{"formula": "purple plague (AuAl2)", "sg": "Fm-3m, cubic", "case": "antimony atom occupying an aluminum lattice site, 1 in 16", "xc": "SCAN", "N(E) within ~0.4 eV of EF [states/eV per atom]": 0.255}